UPd2Ga (Pnma): calculated and measured properties

### Band gap
| source | value | notes |
|---|---|---|
| r2SCAN | 0.00 eV | calculated |
| measured | 0 eV | YPd2Si type, a metal, no gap |